{"compound": "C12H15ClN2OS", "space_group": "No. 2", "method": "r2SCAN+SOC", "valence spin splitting [meV]": 0.00, "valence spin splitting coefficient α [eV Å]": 0.00, "conduction spin splitting [meV]": 0.00, "conduction spin splitting coefficient α [eV Å]": 0.00}
{"compound": "Ca-Ag-Au compound Ca4Ag5Au2", "space_group": "No. 10", "method": "r2SCAN", "unscreened plasma energy of free electrons [eV]": 4.63, "least unscreened plasma energy over polarisations [eV]": 4.37, "lowest plasmon [eV]": 8.39, "plasmonic quality −ε1/ε2 at 633 nm": 1.0, "sunlight absorbed by an opaque piece [%]": 32, "daylight through a 10 nm film [%]": 42}
{"compound": "Th-Pt-Au compound Th4Pt3Au", "space_group": "No. 44", "method": "r2SCAN", "colour CIELAB (L*)": 79, "colour CIELAB (a*)": -3, "colour CIELAB (b*)": 14, "colour CIELAB (C*)": 14}
{"compound": "ScC", "space_group": "Pnma", "method": "r2SCAN", "interband ε2 (0.5 eV)": 16, "interband ε2 (0.75 eV)": 16, "interband ε2 (1 eV)": 11, "interband ε2 (1.25 eV)": 9.8, "interband ε2 (1.5 eV)": 9.4, "interband ε2 (2 eV)": 6.6}